formula	space group	case	method	result
zincblende gallium arsenide	-	B_{Ga}-O_{As}, charge -1, Cs symmetry, atom: the defect's B, with 1 O and 2 As as neighbours	DFT (r2SCAN)	Einstein frequency along the stiffest axis (all other atoms fixed) 1050 cm^-1; single-atom vibrational frequency along the axis of intermediate stiffness with all other atoms frozen 525 cm^-1; single-atom vibrational frequency in the softest direction with all other atoms frozen 376 cm^-1
alpha-alumina	R-3c	C_{O}-N_{O}, charge 0, C1 symmetry, atom: the defect's C, with 1 N and 4 Al as neighbours	DFT (r2SCAN)	Einstein frequency along the stiffest axis (all other atoms fixed) 861 cm^-1; single-atom vibrational frequency along the axis of intermediate stiffness with all other atoms frozen 653 cm^-1; single-atom vibrational frequency in the softest direction with all other atoms frozen 552 cm^-1
4H-silicon carbide	-	point defect S_{Si}, 4H polytype, charge -2, C1 symmetry, atom: the defect's S, with 2 C as neighbours	DFT (r2SCAN)	Einstein frequency along the stiffest axis (all other atoms fixed) 371 cm^-1; single-atom vibrational frequency along the axis of intermediate stiffness with all other atoms frozen 360 cm^-1; single-atom vibrational frequency in the softest direction with all other atoms frozen 335 cm^-1
diamond cubic silicon	Fd-3m	S_{Si}-Se_{Si}, charge +2, C3v symmetry, atom: the defect's S, with 3 Si as neighbours	HSE06 at r2SCAN's lattice	Einstein wavenumber ν̃_E in the stiffest direction with the remaining atoms held fixed (supercell of 64 sites, one k-point) 319 cm^-1